Calculated properties

r²SCAN run on SbInO3 (Pna2_1) finished: average volume per atom = 13.8 A^3/atom
PBEsol run on LuSb2O4Cl (P4/mmm) finished: formation energy per atom = -2.08 eV atom⁻¹
PBEsol run on CaCdSn3O8 (Cm) finished: arithmetic mean of the Voigt and Reuss shear moduli = 41.14 GPa, Young's modulus E in the Hill approximation = 110.5 GPa, Poisson's ratio from the Hill-averaged bulk and shear moduli = 0.343, polycrystalline P-wave velocity = 5.378 km/s, shear sound speed (polycrystalline) = 2.631 km/s
LDA+SOC run on magnesium platinum phosphide (MgPt5P) (P4/mmm) finished: density of states within about 0.2 eV of the Fermi energy = 0.448 states/eV per atom
rVV10 run on GeSn2S6 (R-3) (remark: without LO-TO splitting) finished: ω_max(Γ) = 329 1/cm
r2SCAN+D3(BJ) run on Mg2Al2S3Te2 (P-3m1), at 4.5 GPa finished: average volume per atom = 21.8 A^3/atom
HSE06 run on K2ZrH6 (P-62m) finished: single-crystal elastic constant C13 = 11.10 GPa, single-crystal elastic constant C33 = 122.2 GPa, single-crystal elastic constant C44 = 17.66 GPa, Poisson's ratio from the Hill-averaged bulk and shear moduli = 0.238, polycrystalline P-wave velocity = 5.290 km/s, shear sound speed (polycrystalline) = 3.101 km/s
PBEsol run on zirconium vanadium carbide (Zr2VC3) (I4/mmm) finished: average volume per atom = 11.5 A^3/atom
MS1 run on Y4Si3Ge (Cm) finished: calculated band gap = 0.00 eV
HSE06 run on Ga2SbB2P5 (Cm) (remark: without LO-TO splitting) finished: ω_max(Γ) = 765 1/cm
PET-OMAD-S (machine-learned potential) run on ruthenium monoboride (RuB) (P-6m2), +2% biaxial strain in the (10-10) plane, other dimensions held finished: energy difference ΔE with respect to the unstrained lattice = 17.36 meV per atom, average in-plane normal stress (+ tensile, − compressive) = 13.60 GPa
HSE06 run on LaYOs2Ge2Si4 (Amm2) (remark: without LO-TO splitting) finished: ω_max(Γ) = 465 1/cm
r²SCAN run on OsRu3Se8 (R-3) finished: mass per unit volume = 8.764 g cm⁻³, mean NN distance = 2.483 Å, a-axis lattice constant = 8.444 Å, c lattice constant = 10.36 Å, mean interatomic distance between ruthenium and its 6 nearest neighbouring atoms = 2.487 Å, mean interatomic distance between osmium and its 6 nearest neighbouring atoms = 2.483 Å
PBEsol on HSE06 bands+SOC run on MgScNO (P4/mmm), +2.4% uniaxial strain along [001] finished: average electron mobility perpendicular to the stress at 300 K = 700.2 cm²/(V s), p-type carrier mobility at 300 K (orientational average) = 306.3 cm²/(V s), 300 K mobility of holes averaged over directions perpendicular to the stress = 444.0 cm²/(V s)
PET-MAD-S 1.6 (machine-learned potential) run on Rb2SrSn2Se4 (C2/m) finished: bulk elastic modulus = 21 GPa
optB88-vdW run on NbWS3Te (P3m1) (remark: doubtful: it includes the strain energy of another functional's geometry) finished: formation energy per atom = -0.90 eV atom⁻¹